Calculated properties

r²SCAN+U run on CuFeNbO6 (P-1) finished: maximum local magnetic moment = 3.93 μB, μ_0M_s = 0.00 T, magnetic energy difference ΔE = E_other − EFM (lowest-energy other order) = -104 meV per magnetic atom
r2SCAN run on Fe6H (C2/m) finished: maximum local magnetic moment = 2.82 μB, μ_0M_s = 2.53 T, magnitude of the spin polarisation of the Fermi-level density of states = 57 %, magnetic energy difference ΔE = E_other − EFM (lowest-energy other order) = 15 meV per magnetic atom